| Formula | Space group | Functional | Crystal density [g/cm³] | E<sub>hull</sub> (compound itself excluded from the hull) [meV atom⁻¹] | Cohesive energy [eV per atom] |
|---|---|---|---|---|---|
| Br6 Cd1 Sn1 | R-3 | r2SCAN meta-GGA | 4.90 | 88 | 2.33 |